Formula; Symmetry; Functional; Result
strontium magnesium zinc silicide SrMg2Zn2Si2; R-3m; r²SCAN; "minimum zinc–silicon bond distance d_min 2.53 Å; minimum magnesium–zinc bond distance d_min 2.76 Å; minimum strontium–silicon bond distance d_min 3.33 Å"
V15Rh; Pm-3m; r²SCAN; "real part of the dielectric function at 633 nm -0.49; imaginary permittivity ε″ at 633 nm 24"
Ti2CoIr2AgAl2; P-4m2; r²SCAN; "electric field gradient V_zz at Ti -0.10 ×10²¹ V/m²; (V_xx − V_yy)/V_zz at the Ti site 0.75; size of the Ti NMR quadrupolar coupling C_Q 0.621 MHz; frequency of the uppermost Ti NQR line 0.125 MHz; electric field gradient V_zz at Co 0.31 ×10²¹ V/m²; (V_xx − V_yy)/V_zz at the Co site 0.00"
niobium chromium phosphide NbCr2P; Cmcm; r²SCAN; "real part of the dielectric function at 633 nm 4.5; imaginary permittivity ε″ at 633 nm 25"
NaYI4; P2/m; r²SCAN+rVV10; "E above hull 15 meV atom⁻¹; E_coh 3.44 eV/atom; calculated density 4.39 g/cm^3; heat of formation with spin-orbit effects included -1.540 eV/atom"
barium gallium fluoride BaGaF5; P2_12_12_1; r²SCAN+SOC; "SOC-induced valence-band spin splitting 2 meV; magnitude of the conduction-band spin splitting 0.00 meV"
strontium nickel silicide SrNi2Si2; Cmcm; r²SCAN; "Im ε_inter at ħω = 0.5 eV 23; Im ε_inter at ħω = 0.75 eV 17; Im ε_inter at ħω = 1 eV 16; Im ε_inter at ħω = 1.25 eV 20; Im ε_inter at ħω = 1.5 eV 20; Im ε_inter at ħω = 2 eV 17"
Li2Mn3F8; P-1; r²SCAN+U; magnetization 0.38 T